First-principles data

We ran SevenNet-0 (machine-learned potential) on cubic CdNi4Yb [F-43m, #216] (-3% (111) biaxial strain, out-of-plane dimension fixed) and found that its E_strained − E_unstrained is 25.66 meV per atom and its avg. in-plane stress (+ = tension) is -10.90 GPa.
When rhombohedral Sb2S2Te [R-3m, #166] ((0001) plane strained biaxially by -1.5%) is calculated with PET-OMAD-S+D3(BJ) (machine-learned potential), the E_strained − E_unstrained is 2.055 meV per atom and the avg. in-plane stress (+ = tension) is -0.908 GPa.
When orthorhombic BeRbCl3 [Cmc21, #36] (uniaxial strain ∥ [001]: +2.4%) is calculated with DFT (PBEsol), the E_strained − E_unstrained is 1.448 meV per atom and the σ (uniaxial, tension positive) is 0.705 GPa.
We ran WC on tetragonal magnesium indium selenide [I-42m, #121] ((110) plane strained biaxially by -0.8%) and found that its E_strained − E_unstrained is 0.809 meV per atom and its avg. in-plane stress (+ = tension) is -0.587 GPa.